Computed values

## monoclinic MnFePdNi (Cm), Vac(Pd)× center, 32-site supercell
r²SCAN results
remark: doubtful
DOS near EF (about ±0.4 eV): 0.926 states/eV per atom
spin polarisation of the electronic states near the Fermi level: -1.89 %
net spin magnetisation per cell: 0.420 μB
maximum local spin moment: 3.877 μB

## Mn4GaAl (Cmmm), (100) surface, 3.9 Å film
HISS results
WF: 4.48 eV

## tetragonal Pd5AuCu2 (I4/mmm)
r²SCAN results
lattice constant a: 5.450 angstrom
unit-cell edge length c: 7.790 angstrom

## rhombohedral Sc2In2S (R-3m)
r²SCAN results
DOS near EF (about ±0.4 eV): 0.583 states/eV per atom

## orthorhombic Ca2Ir2Ni (Immm)
r²SCAN results
E_f: -0.41 eV atom⁻¹

## monoclinic GaAl5N5P (Cm)
r2SCAN+D4 results
theoretical largest energy gap near the Fermi level: 1.068 eV
theoretical energy separation between the highest filled and lowest empty states: 1.068 eV

## monoclinic barium metavanadate (BaV2O6) (C2/m), (010) slab, thickness t = 5.6 Å
r²SCAN results
surface energy: 0.20 J/m²

## tetragonal ScZrTiAl (P4/nmm), (100) slab, thickness t = 4.2 Å
MACE-MPA-0 (machine-learned potential) results
surface energy: 1.27 J/m²

## hexagonal Hf3B2Bi (P63/mmc), Hf(i)× center, 36-site supercell
r²SCAN results
maximum displacement of a host atom from its unrelaxed position: 0.943 angstrom

## trigonal ordered In0.5Al0.5As (P3m1), Si(Al) center, site fraction 1/9
HSE06 results
remark: doubtful
substitution energy: 2.30 eV

## Sr3Ca4Zn (P4/mmm)
LDA results
DOS near EF (about ±0.4 eV): 1.145 states/eV per atom

## orthorhombic MgZnSnO4 (Imma)
GGA-PBEsol results
CBM effective mass: 0.28 m0